Compound  Space group  Method  Critical shear strain γc at peak stress [%]  Peak shear stress of the perfect crystal on (001) along the a axis [GPa]
rhombohedral Ti3CdC2  R-3m  r2SCAN meta-GGA  10  3.9
rhombohedral Ti9PbSi2C6  R3m  r2SCAN meta-GGA  4  4.9
HfTi8PbSi2C6  R3m  r2SCAN meta-GGA  4  4.6
rhombohedral Zr2AgB3  R3m  r2SCAN meta-GGA  4  2.5
tetragonal Sc2Rh5AlB2  P4/mbm  r2SCAN meta-GGA  25  17.6
tetragonal dicobalt boride  I4/mcm  r2SCAN meta-GGA  35  28.5